First-principles data

r²SCAN run on an O vacancy near the interface of SiO2 on Si0.75Ge0.25(110) strained to Si, 2.6 Å into the amorphous SiO2 from interface 2, at a site bonded to 2 Si (remark: one site in one model; one charge is only metastable; its rebonding leaves an atom further out short of a bond; the same calculation in HSE06 missed its lab check) finished: ε(+2/0) − E_VBM, Si0.75Ge0.25 = -0.78 eV